First-principles data

* Ca7CuMg16F48 [C2/m], (100) surface: r²SCAN surface energy 0.91 J/m2
* phase II CsNO₃, (213̄0) slab: r²SCAN+rVV10 surface energy 0.29 J/m2
* Al₃RuO₆ [C2], (111) slab: r²SCAN surface energy 1.88 J/m2
* LaTi₃NbN₅ [Pmmn], (001) slab: r²SCAN surface energy 1.07 J/m2
* In₂GaAlAs₄ [R3m], (112̄0) slab: r²SCAN+rVV10 surface energy 0.75 J/m2
* Ti₄Mo₃Co [R3̄m], (112̄6) slab: r²SCAN surface energy 2.37 J/m2
* Y₅Rh₄Ge₁₀ [P4/mbm], (111) slab: r²SCAN surface energy 1.38 J/m2
* Zr₂VRe₃ [R3̄m], (101̄7) slab: r²SCAN surface energy 3.00 J/m2
* BiTe₂ [P3̄m1], (022̄1) slab: rev-vdW-DF2 (remark: perhaps lowered by a distortion) surface energy 0.33 J/m2
* AlBr [F4̄3m], (100) slab: r²SCAN (remark: perhaps lowered by a distortion) surface energy 0.14 J/m2
* Lu₈Hf₆O₂₃ [P1], (11̄2) slab: r²SCAN (remark: may be polar) surface energy 1.18 J/m2
* AgAu₂TaTe₄ [P4̄2m], (001) slab: r²SCAN+rVV10 (remark: may be polar) surface energy 0.50 J/m2
* Y₇ScO₁₂ [R3̄], (112̄3) slab: r²SCAN surface energy 1.44 J/m2
* Sc₂Co₃Si [P6₃/mmc], (101̄0) slab: r²SCAN surface energy 2.04 J/m2
* Zn₃Sn(CN₂)₄ [C2], (011) slab: r²SCAN surface energy 0.03 J/m2
* Zn₂OSe [I4̄2d], (110) slab: r²SCAN surface energy 0.57 J/m2